Simulation summary

formula & symmetry & method & result \\
\hline
tetragonal Zn$_{4}$Ag$_{8}$Ba & #139 & r2SCAN & average atomic basin volume of barium from Bader analysis 24.2 Å^3; average atomic basin volume of silver from Bader analysis 19.5 Å^3; average atomic basin volume of zinc from Bader analysis 14.8 Å^3 \\
Zr6Rh16Si7 & Fm-3m & r2SCAN & d$_{NN}$(Rh–Si) 2.44 angstrom; d$_{NN}$(Zr–Rh) 2.79 angstrom \\
orthorhombic AlZrHf$_{2}$N & #63 & r2SCAN & avg. Im ε$_{inter}$ for λ from 800 to 2500 nm 20 \\
Ca3PdSi3 & Cmcm & r2SCAN & plasma frequency ω$_{p}$ 1.78 eV; √⟨v_F²⟩ 2.96 ×10⁵ m/s; product of resistivity and mean free path 49.5 ×10⁻¹⁶ Ω m²; minimum plasma frequency 1.07 eV; Drude plasma energy (maximum over directions) 2.29 eV; figure of merit ρλ along the optimal transport axis 31.3 ×10⁻¹⁶ Ω m² \\
cubic cobalt rhodite & #227 & r²SCAN+U & modulus of elasticity in shear 61.4 GPa; modulus of elasticity 167 GPa; lateral contraction ratio ν 0.36; density ρ 7.04 g/cc; B 201 GPa; elastic anisotropy index Aᵁ 0.08 \\
tetragonal Pt$_{4}$MgSr$_{2}$Ge$_{3}$ & #115 & r2SCAN & bulk resistivity times mean free path along the axis where the product is largest 22.7 ×10⁻¹⁶ Ω m² \\
Ba$_{2}$U(SH)S$_{4}$ & Cmc2$_{1}$ & r²SCAN+rVV10 & volume per atom 25.4 Å³ per atom \\
tetragonal Au$_{2}$AgBa$_{5}$ & #140 & r2SCAN & stiffness coefficient c$_{11}$ 29.5 GPa; stiffness coefficient c$_{12}$ 15.0 GPa; stiffness coefficient c$_{13}$ 16.4 GPa; stiffness coefficient c$_{33}$ 28.0 GPa; stiffness coefficient c$_{44}$ 4.5 GPa; stiffness coefficient c$_{66}$ 8.3 GPa \\